Simulation summary

formula & space group & case & method & calculated band-gap energy [eV] \\
\hline
ZrSiC$_2$ & No. 160 & +3.6% biaxial (0001) strain at constant perpendicular cell length & GLLB-SC & 2.3 \\
ZrMoP & No. 189 & (0001) biaxial strain, ε = -1.6% & DFT-PBEsol & 0.0 \\
In$_3$GaSe$_4$ & No. 6 & - & HSE06@PBE & 1.0 \\
VFeP$_2$S$_6$ & No. 5 & (001) biaxial strain, ε = +2% & DFT-HSE06 & 2.3 \\